| Crystal | Space group | Method | Remark | Result |
|---|---|---|---|---|
| CaCu7O12 | Im-3 | Meep, on r2SCAN | - | wire-grid PER at 193 nm -1.4 dB; wire-grid transmittance T at λ = 193 nm 23 % |
| Ga2 O8 V3 | C2/c | r2SCAN+U | the magnetic order is undecided | maximum magnetic moment on an individual atom 1.48 Bohr magnetons; saturation magnetisation μ_0M_s 0.08 T; ferromagnetic stabilization energy relative to the lowest competing magnetic order -22 meV per magnetic atom |